DFT results

We ran HSE06 ΔSCF on r²SCAN geometries on a complex of Al incorporated on the Hf sublattice and a H interstitial in monoclinic HfO<sub>2</sub> (space group P2<sub>1</sub>/c) (charge 0, atom: O with 1 H at 0.98 Å, 1 Al at 2.18 Å and 2 Hf at 2.26 to 2.28 Å, 1.0 Å from the defect) (remark: such values missed their lab check) and found that its O 1s core-level shift relative to the same site in the perfect crystal is 1.93 eV and its ΔE<sub>B</sub>(O 1s) relative to the perfect-crystal O site average is 1.67 eV.

When an O atom (in C6H20HfN3O3Zr; bonded to Hf and Zr) of the adsorbed product of the step Hf-O-H* + Zr(NMe2)4 → Hf-O-Zr(NMe2)3* + HNMe2 (earlier: HfCl4 binds at O-H and loses Cl as HCl, then H2O replaces the grafted group's Cl with OH, releasing HCl (three times)) on SiO<sub>2</sub>(101) (α-cristobalite, single SiOH: 4.9 nm⁻²) (coverage 0.61 per nm²) is calculated with r²SCAN ΔSCF on r²SCAN+rVV10 geometries (remark: not checked against measurements; the product may have lower forms), the oxygen 1s core-electron binding energy shift (ΔCEBE) from O bonded to 2 H in gaseous H<sub>2</sub>O is -4.42 eV, the O 1s CLS in the initial-state approximation, relative to O bonded to 2 H in an isolated H<sub>2</sub>O molecule is -0.65 eV and the electronic relaxation part of the oxygen 1s XPS shift, referenced to O attached to 2 H in H<sub>2</sub>O vapour is -3.77 eV.

We ran LAK ΔSCF on r²SCAN geometries on an O atom (bonded to 1 Si at 1.67 Å and 2 Hf at 2.11 to 2.28 Å; bonded to the added Si; 2.0 Å into the monoclinic HfO2(010) from the electrode's outer plane) at Si on Ti's site (0.4 Å outside the electrode's outer plane) in a stack of monoclinic HfO2(010) between TiN(001) electrodes with 3.7 more O per nm² (remark: atoms' shifts narrowly missed their lab check; one small model of the interface) and found that its O 1s core-level shift relative to the same atom in the defect-free structure is 1.12 eV.

We ran HSE06 ΔSCF on r²SCAN geometries on a complex of Mg incorporated on the Zn sublattice and Zn on the Ga site in indium gallium zinc oxide InGaZnO<sub>4</sub> (space group P2/m) (Ga and Zn ordered in rows, charge -1, atom: O with 1 Ga at 1.85 Å, 1 Mg at 1.94 Å and 2 Zn at 1.95 to 2.34 Å, 1.9 Å from the defect) (remark: such values missed their lab check) and found that its O 1s core-level shift relative to the same site in the perfect crystal is -1.00 eV and its ΔE<sub>B</sub>(O 1s) relative to the perfect-crystal O site average is -0.93 eV.

We ran RPBE ΔSCF on r²SCAN+rVV10 geometries on an O atom (bonded to H and C, and to Mo of the surface) of intact adsorbed tBuCOOH on adsorbate-free Mo(110) (coverage 0.89 per nm²) (remark: not checked against measurements) and found that its core-level O 1s binding-energy shift (relative to O bonded to H and C in gaseous tBuCOOH, after adding the adsorbate-free surface's work function) is -1.85 eV.

We ran r²SCAN ΔSCF on r²SCAN+rVV10 geometries on an O atom (in C4H10AlO; bonded to C and Al; accepting an H bond from O) of the adsorbed product of the step O-H* + AlMe2(OiPr) → O-AlMe(OiPr)* + CH4 on (0001)-oriented α-Al<sub>2</sub>O<sub>3</sub> with its surface hydroxylated to 15.3 bridging OH per nm² (coverage 0.73 per nm²) (remark: not checked against measurements; the product may have lower forms) and found that its ΔBE(O 1s) vs. O bonded to C and Al in AlMe2(OiPr)(g) is -1.92 eV, its initial-state part of the O 1s shift (relative to O bonded to C and Al in gaseous AlMe2(OiPr)) is -1.07 eV and its final-state (screening) part of the O 1s shift (relative to O bonded to C and Al in gaseous AlMe2(OiPr)) is -0.85 eV.

When an O atom (neighbours Zn at 1.91 Å (which has 4 O), Zn at 1.99 Å (3 O), In at 2.10 Å (6 O), Zn at 2.13 Å (5 O); 2.97 Å from the defect) at interstitial H (charge -1; as H on metal; nearest metals Zn at 1.6 Å, Zn at 1.7 Å, Ga at 2.8 Å, Zn at 3.3 Å and Ga at 3.3 Å) in a-InGaZnO (In:Ga:Zn = 2:1:2) is calculated with HSE06 ΔSCF on r²SCAN geometries (remark: not checked against measurements; a learned potential made the glass; usually not the lowest form at this charge; without the cell's charged background, about 0.2 eV higher per unit of positive charge), the ΔBE(O 1s) relative to the O mean in the defect-free film is 0.09 eV.

We ran PBEsol ΔSCF on HSE06 geometries on an O atom (bonded to 2 Hf at 2.10 to 2.33 Å and 2 Zr at 2.11 to 2.23 Å; 2.1 Å from the defect's centre; 3.0 Å into the orthorhombic Hf0.5Zr0.5O2 from the interface) at interstitial H (charge -1; 3.4 Å into the orthorhombic Hf0.5Zr0.5O2 from the interface) in a stack of orthorhombic Hf<sub>0.5</sub>Zr<sub>0.5</sub>O<sub>2</sub>(100)/amorphous SiO<sub>2</sub> stack (remark: atoms' shifts narrowly missed their lab check; one small model of the interface; the alloy is an ordered stand-in) and found that its core-level O 1s binding-energy shift (relative to the mean line inside the orthorhombic Hf0.5Zr0.5O2 without the defect) is -0.13 eV, its initial-state part of the O 1s shift (relative to the mean line inside the orthorhombic Hf0.5Zr0.5O2 without the defect) is -0.13 eV and its final-state contribution to the O 1s core-level shift relative to the average line inside defect-free orthorhombic Hf<sub>0.5</sub>Zr<sub>0.5</sub>O<sub>2</sub> is 0.00 eV.

We ran r²SCAN ΔSCF on HSE06 geometries on an O atom (bonded to 2 Si at 1.62 Å with an angle of 147°; 2.5 Å into the amorphous SiO2 from the Si0.75Ge0.25/SiO2 interface at the channel's upper face) in a stack of HfO<sub>2</sub>/SiO<sub>2</sub> on Si<sub>0.75</sub>Ge<sub>0.25</sub>(001) pseudomorphically strained to Si (remark: atoms' shifts narrowly missed their lab check; one small model of the interface; the alloy is an ordered stand-in) and found that its O 1s BE shift (vs. mean line inside the a-SiO<sub>2</sub> on top of the channel) is 0.00 eV.

We ran RPBE ΔSCF on r²SCAN+rVV10 geometries on an O atom (in O2Ru; bonded to Ru, and to Ru of the surface) of reacted RuO4 (split into O2Ru (on Ru) and 2 × O (on Ru)) on bare Ru(0001) (coverage 0.99 per nm²) (remark: not checked against measurements; other products may be lower) and found that its chemical shift of the oxygen 1s binding energy relative to oxygen bonded to ruthenium in RuO<sub>4</sub> vapour, corrected by adding the work function of the adsorbate-free surface is -4.58 eV.

When an O atom (bonded to 3 Al at 1.74 to 1.97 Å; 1.1 Å from the defect's centre; 4.7 Å into the amorphous Al2O3 from the interface at the N face (000-1) of Al0.25Ga0.75N) at an O vacancy (charge +2; 3.9 Å into the amorphous Al2O3 from the interface at the N face (000-1) of Al0.25Ga0.75N) in a stack of Al<sub>2</sub>O<sub>3</sub> layer on the (0001) surface of Al<sub>0.25</sub>Ga<sub>0.75</sub>N is calculated with HSE06 ΔSCF (remark: atoms' shifts narrowly missed their lab check; one small model of the interface; the glass has partly ordered; includes a wider rearrangement of the stack; atoms move off their sites), the O 1s chemical shift from the average binding energy in the bulk-like region of the amorphous Al<sub>2</sub>O<sub>3</sub> in the absence of the defect is 1.18 eV.

We ran LAK ΔSCF on r²SCAN geometries on an O atom (neighbours Ga at 1.83 Å (which has 4 O), Zn at 1.89 Å (4 O), Zn at 1.95 Å (4 O)) in a-InGaZnO (In:Ga:Zn = 1:3:6) (defect-free, quenched sample 2) (remark: not checked against measurements; a learned potential made the glass) and found that its ΔBE(O 1s) relative to the O mean in the defect-free film is -0.20 eV.